vdW-DF-cx gives Rb2Te in P63/mmc, #194 (at 4.5 GPa) a hole conductivity effective mass (directional harmonic mean) of 0.373 m₀.
vdW-DF-C09 gives PbSnSSe in Amm2 (+1.6% uniaxial strain along [100]) a hole conductivity effective mass (directional harmonic mean) of 0.127 m₀, an energy relative to the unstrained structure of 1.123 meV per atom and a uniaxial stress (tension positive) of 0.834 GPa.
DFT-PBEsol gives half-Heusler ZrNiGe in F-43m a hole conductivity effective mass (directional harmonic mean) of 0.595 m₀, a GH of 86.34 GPa, a Young's modulus (Voigt–Reuss–Hill average) of 217.8 GPa, an elastic stiffness coefficient c11 of 268.9 GPa and an elastic stiffness coefficient c12 of 93.77 GPa.
rev-vdW-DF2 predicts that WMoO6 in P21/m, #11 (+3% biaxial strain in the (001) plane, other dimensions held) has a hole conductivity effective mass (directional harmonic mean) of 1.905 m₀, an energy relative to the unstrained structure of 19.65 meV per atom and an average in-plane normal stress (+ tensile, − compressive) of 7.774 GPa.
DFT-PBEsol predicts that AlGaO3 in R32, #155 (remark: doubtful) has a hole conductivity effective mass (directional harmonic mean) of 1.481 m₀.
DFT-PBEsol gives SiGe3C4 in P-43m (+2% uniaxial strain along [001], other dimensions held) a hole conductivity effective mass (directional harmonic mean) of 0.468 m₀, an energy relative to the unstrained structure of 4.620 meV per atom and a uniaxial stress (tension positive) of 6.726 GPa.
rev-vdW-DF2 predicts that P4S5 in P21/m, #11 (+1.8% shear strain between [100] and [010]) (remark: doubtful) has a hole conductivity effective mass (directional harmonic mean) of 1.732 m₀.
DFT-r2SCAN gives Pb2HfSnO6 in P4/mmm (remark: doubtful) a hole conductivity effective mass (directional harmonic mean) of 1.661 m₀.
DFT-PBE predicts that Ca2TiSnO6 in Pmm2, #25 (remark: doubtful) has a hole conductivity effective mass (directional harmonic mean) of 1.661 m₀.
GFN1-xTB (tight binding) gives 21R-SiC in R3m, #160 (-0.8% biaxial strain in the (10-10) plane) a hole conductivity effective mass (directional harmonic mean) of 0.932 m₀. Measurements on unstrained SiC (4H, P63mc) find a hole mass of 1 m_e (density-of-states).
DFT-r2SCAN predicts that Ag2ZnHgAs2S6 in P1, #1 (on the lattice of Ag2CdHgAs2S6) (remark: doubtful) has a hole conductivity effective mass (directional harmonic mean) of 1.462 m₀.
LDA+U gives CuCsClI in P4/mmm (remark: doubtful) a hole conductivity effective mass (directional harmonic mean) of 0.705 m₀.
DFT-r2SCAN gives AuAlO2 in R-3m, #166 a hole conductivity effective mass (directional harmonic mean) of 0.434 m₀.
DFT-PBE predicts that GeSc2SeTe3 in Imm2, #44 (remark: doubtful: the gap is so narrow that the bands may be inverted) has a hole conductivity effective mass (directional harmonic mean) of 0.432 m₀.
optB88-vdW gives a 2D sheet of W2Se3S a hole conductivity effective mass (directional harmonic mean) of 0.455 m₀.
DFT-PBEsol predicts that Hf2PtNiGe2 in P-4m2, #115 (remark: doubtful: the gap is so narrow that the bands may be inverted) has a hole conductivity effective mass (directional harmonic mean) of 0.435 m₀.
DFT-PBEsol gives MgCdSn2O4 in Pm, #6 a hole conductivity effective mass (directional harmonic mean) of 1.669 m₀.
MS2 predicts that a 2D sheet of MoSe2 (+1.5% biaxial strain in its plane) has a hole conductivity effective mass (directional harmonic mean) of 0.576 m₀, an energy relative to the unstrained structure of 5.656 meV per atom and an average in-plane stress (tensile positive) of 2.029 N/m.
revPBE predicts that Ge3Si3N8 in R-3m, #166 has a hole conductivity effective mass (directional harmonic mean) of 0.811 m₀.
DFT-PBEsol predicts that SrPbZr2O6 in P4/mmm (remark: doubtful) has a hole conductivity effective mass (directional harmonic mean) of 1.481 m₀.
AM05 gives InGaO3 in R3c, #161 a hole conductivity effective mass (directional harmonic mean) of 1.530 m₀.
DFT-PBEsol predicts that Pb2ZrTiO6 in P4/mmm, #123 (at 5 GPa) has a hole conductivity effective mass (directional harmonic mean) of 0.418 m₀.
DFT (LDA) gives Sr2HfZrO6 in I4/m, #87 (-1.5% biaxial strain in the (001) plane, other dimensions held) (remark: doubtful) a hole conductivity effective mass (directional harmonic mean) of 2.496 m₀.
LAK predicts that HfZrO4 in Pmmm, #47 has a hole conductivity effective mass (directional harmonic mean) of 1.957 m₀.
DFT-PBE gives HfSi2O6 in C222, #21 (remark: doubtful) a hole conductivity effective mass (directional harmonic mean) of 2.314 m₀.
DFT-PBE gives K6ZnS4 in P63mc, #186 (-1.5% uniaxial strain along [11-20]) (remark: doubtful) a hole conductivity effective mass (directional harmonic mean) of 1.436 m₀.
rev-vdW-DF2 predicts that MoSeS in P-3m1, #164 (+1.6% biaxial strain in the (0001) plane) has a hole conductivity effective mass (directional harmonic mean) of 0.796 m₀, an energy relative to the unstrained structure of 6.847 meV per atom and an average in-plane normal stress (+ tensile, − compressive) of 3.661 GPa.
rev-vdW-DF2 gives Sc2Ge2Te5 in P-3m1, #164 (-0.5% uniaxial strain along [11-20]) (remark: doubtful) a hole conductivity effective mass (directional harmonic mean) of 0.641 m₀.
rev-vdW-DF2 gives CuAlTi2O6 in R3, #146 (-1.5% biaxial strain in the (0001) plane) (remark: doubtful) a hole conductivity effective mass (directional harmonic mean) of 3.966 m₀.
DFT-PBE gives Ba3Ti2ZrO9 in Cmmm, #65 (-2.4% biaxial strain in the (001) plane, other dimensions held) (remark: doubtful) a hole conductivity effective mass (directional harmonic mean) of 1.272 m₀.
RPBE+D3 predicts that Zn2STe in P3m1, #156 has a hole conductivity effective mass (directional harmonic mean) of 0.256 m₀.
DFT (LDA) predicts that LaPbAlTiO6 in P42/mmc, #131 has a hole conductivity effective mass (directional harmonic mean) of 0.885 m₀.